Computed values

According to r2SCAN, Al3CuNi2 [Imma] has a longitudinal speed of sound in a polycrystal of 6.770 km/s, a transverse speed of sound in a polycrystal of 3.818 km/s and an elastic Debye temperature of 523.5 K.
At the PBEsol level, Al<sub>2</sub>Ga<sub>2</sub>S<sub>3</sub>Sr<sub>2</sub>Te<sub>5</sub> [P1, no. 1] shows a longitudinal speed of sound in a polycrystal of 3.313 km/s, a transverse speed of sound in a polycrystal of 1.906 km/s and an elastic Debye temperature of 205.8 K.
According to PBEsol, CrMo<sub>2</sub>W [F-43m, no. 216] has a longitudinal speed of sound in a polycrystal of 6.092 km/s, a transverse speed of sound in a polycrystal of 3.214 km/s and an elastic Debye temperature of 439.3 K.
At the PBEsol level, LiAgHgSiSe3Te [P1] shows a longitudinal speed of sound in a polycrystal of 3.200 km/s, a transverse speed of sound in a polycrystal of 1.586 km/s and an elastic Debye temperature of 180.1 K.
According to PBEsol, Ti4SiSn [C2/m] has a longitudinal speed of sound in a polycrystal of 6.034 km/s, a transverse speed of sound in a polycrystal of 3.120 km/s and an elastic Debye temperature of 409.3 K.
At the GFN1-xTB (tight binding) level, B<sub>2</sub>NP [Pmc2<sub>1</sub>, no. 26] shows a longitudinal speed of sound in a polycrystal of 12.64 km/s, a transverse speed of sound in a polycrystal of 7.933 km/s and an elastic Debye temperature of 1260 K.
According to PBEsol, Cs<sub>2</sub>Rb<sub>6</sub>SeTe<sub>3</sub> [Fmm2, no. 42] has a longitudinal speed of sound in a polycrystal of 2.404 km/s, a transverse speed of sound in a polycrystal of 1.245 km/s and an elastic Debye temperature of 113.0 K.
According to PBEsol, Co<sub>4</sub>LuY<sub>3</sub> [Cm, no. 8] has a longitudinal speed of sound in a polycrystal of 4.094 km/s, a transverse speed of sound in a polycrystal of 2.110 km/s and an elastic Debye temperature of 264.2 K.
According to PBEsol, Hg<sub>3</sub>MgNiRh [C2/m, no. 12] has a longitudinal speed of sound in a polycrystal of 3.735 km/s, a transverse speed of sound in a polycrystal of 1.966 km/s and an elastic Debye temperature of 242.8 K.
According to MACE-MPA-0 (machine-learned potential), AlCuPtZr [F-43m, no. 216] has a longitudinal speed of sound in a polycrystal of 4.518 km/s, a transverse speed of sound in a polycrystal of 1.805 km/s and an elastic Debye temperature of 240.8 K.
According to HSE06, Ca6Pd2SbAu3 [Immm] has a longitudinal speed of sound in a polycrystal of 3.366 km/s, a transverse speed of sound in a polycrystal of 1.756 km/s and an elastic Debye temperature of 201.7 K.
At the r2SCAN level, Sc4PS3 [Pm-3m] shows a longitudinal speed of sound in a polycrystal of 7.367 km/s, a transverse speed of sound in a polycrystal of 4.271 km/s and an elastic Debye temperature of 538.3 K.